Computed values

* two-dimensional GeTe monolayer with the SnS-type lattice, diagonally polarized form, fully relaxed: r2SCAN+rVV10 (remark: not checked against measurements; the gap closes, so it's sensitive to the k-mesh) energy relative to the polar phase 23.53 meV per 4-atom cell